Computed values

According to revTPSS, HgZnS₂ (P6₃mc) has a CBM effective mass of 0.08 m_e.